We ran r2SCAN meta-GGA on Ir3Zn (space group Imm2) and found that its density ρ is 18.99 g/cc, its signed distance to the hull of all other phases (positive above) is -2 meV atom⁻¹, its E_coh per atom is 5.83 eV atom⁻¹ and its D(E_F) is 0.44 per eV per atom. We ran r2SCAN meta-GGA on Ti4GaN2 (space group Cmcm) and found that its ρ_ph(300 K) along the best-conducting direction (r2SCAN, SOC-corrected where applicable) is 19.14 uOhm cm. When BaZn2O3 (space group Cmc21) is calculated with HSE06 hybrid DFT, the calculated minimum direct energy gap is 3.54 eV, the density ρ is 5.81 g/cc and the signed distance to the hull of all other phases (positive above) is 9 meV atom⁻¹. When Sr2SbCl (space group I41/amd) is calculated with HSE06 hybrid DFT, the calculated VBM–CBM gap is 1.5 eV. When delta′-NbN (space group P63/mmc) is calculated with r2SCAN meta-GGA, the density ρ is 8.33 g/cc, the signed distance to the hull of all other phases (positive above) is 27 meV atom⁻¹, the E_coh per atom is 6.92 eV atom⁻¹ and the D(E_F) is 0.17 per eV per atom. When NbN (hexagonal) is measured, the density is 8.43 g/cm³. When NbN (phase not stated) is measured, the cohesive energy is 7.51 eV per atom. When BaCu3Ga2 (space group Cmcm) is calculated with r2SCAN meta-GGA, the average volume per atom is 18 Å³/atom. When the (110) schafarzikite-type CoSb2O4 surface is calculated with r2SCAN meta-GGA, the ionisation energy is 4.9 eV. We ran r2SCAN+rVV10 on Zr2BBr2 (space group R-3m) and found that its magnetic moment is 0.0 μB/atom. When Mg5CdO6 (space group C2/m) is calculated with strained cells' stresses (r2SCAN), the P-wave modulus M as provided to AMSET is 305 GPa. We ran r2SCAN, from the Fermi surface on VWNi6 (space group P4/mmm) and found that its average plasma frequency ω_p is 4.16 eV. We ran r2SCAN meta-GGA on Y3MnCo8 (space group R3m) and found that its second-largest principal plasma energy ħω_p as a fraction of the largest is 1, its flat-surface solar absorptance is 39 %, its T_vis (daylight, 10 nm thick film) is 19 %, its −ε′/ε″ (633 nm) is 0.12, its spectral reflectance at 633 nm is 59 % and its ΔR between polarizations at 633 nm is 2 points. We ran HSE06 hybrid DFT on KNaTiO3 (space group C2/c) and found that its magnetic moment is 0.0 μB/atom. When Sc3Te2Se2 (space group C2/m) is calculated with Ziman's formula (on r2SCAN's electron-phonon coupling, with PBEsol's spin-orbit correction), the temperature coefficient of the phonon-limited resistivity at 300 K (r2SCAN, with any spin-orbit correction) is 0.365 % per K. When CaCo2Mn2O8 (space group Imm2) is calculated with r2SCAN+U, the calculated VBM–CBM gap is 1.9 eV. We ran r2SCAN meta-GGA on Sr3Cu4Sb4 (space group C2/m) and found that its logarithmic average phonon frequency ω_log in r2SCAN is 9.9 meV and its λ_ep⟨(ħω)²⟩ with the r²SCAN functional is 23 meV². When inverse spinel NiFe2O4 (space group Imma) is calculated with Boltzmann equation in r2SCAN+U, the relative contribution of phonon coherences to the lattice thermal conductivity at 300 K (BTE, r2SCAN+U) is 2.00 % and the average phonon linewidth-to-frequency ratio at 300 K from the Boltzmann transport equation with r2SCAN+U is 1.20 %.